Computed values

α-cristobalite SiO2(101) with single silanols (one OH per surface Si) at 4.9 per nm², reaction O-Fe(C5H5)* + H2O → O-Fe(OH)* + CpH (co-reactant's ligand exchange; following O-H* + FeCp2 → O-Fe(C5H5)* + CpH; the grafted Fe is bonded to one O and one OH of the surface), 1.63 nm² surface cell by r²SCAN+rVV10 → interatomic distance of the newly created Fe-O bond in the reaction product 1.79 Å, interatomic distance of the newly created H-O bond in the reaction product 0.97 Å
A-La2O3, aluminum substitutional on lanthanum paired with a zirconium substitutional on lanthanum, charge 0, spin 1/2, about Cs symmetry, nucleus: La with 7 O at 2.37 to 2.78 Å, 6.43 Å from the atom with the most spin, mean of 2 alike by HSE06 (remark: hardly checked against measurements for such a metal; this charge is never the stable one; the isotropic part lacks core polarization) → smallest-magnitude principal value of the ¹³⁹La hyperfine tensor 7.61 MHz, middle eigenvalue of the ¹³⁹La hyperfine interaction tensor (ordered by absolute value) 7.90 MHz, largest-magnitude principal value of the HFC tensor A(¹³⁹La) 8.15 MHz
amorphous InGaZnO4 with a low mass density of 5.24 g cm⁻³, Zn atom (bonded to 5 O; to 4 O without the defect; 3.97 Å from the defect) at an O vacancy with one H 3.1 Å away (charge -1; as H on metal; the missing O was bonded to 1 In, 2 Ga and 1 Zn; the metals nearest to the vacant site are Zn at 1.6 Å, In at 2.0 Å, Ga at 2.3 Å, In at 3.2 Å and Ga at 3.4 Å) by r²SCAN (remark: not checked against measurements; a learned potential made the glass; it may ionize in a larger cell; metals trap two of the electrons, and in HSE06 such forms are almost never as stable as charge +1; without the cell's charged background, about 0.2 eV higher per unit of positive charge; with the core hole its sign may differ) → initial-state Zn 1s core-level shift (CLS) from the mean Zn binding energy in the defect-free film -0.35 eV, Zn 1s binding energy shift without final-state effects, relative to the same atom in the absence of the defect -0.28 eV
amorphous In-Zn oxide (In:Zn = 5:1), O atom (neighbours In at 2.06 Å (which has 5 O), Zn at 2.10 Å (4 O), Zn at 2.15 Å (5 O), In at 2.29 Å (5 O); 2.8 Å from the defect) at an O vacancy (charge +2; the missing O was bonded to 2 In and 1 Zn; nearest metals Zn at 2.3 Å, In at 2.5 Å, In at 2.9 Å, Zn at 3.2 Å and In at 3.2 Å), 1 eV broadening, energy scale calibrated to ZnO's measured peak by r²SCAN with half a core hole (remark: not checked against measurements; a learned potential made the glass) → maximum cross-section σ_max of the 1st of 4 O K-edge absorption peaks 1.22 Mb, O K-edge XAS peak cross-section (peak 2 of 4) 0.88 Mb, O K-edge XAS peak height (absolute cross section, 3rd of 4 peaks) 0.63 Mb, σ_abs at the 4th of 4 O K-edge maxima 0.53 Mb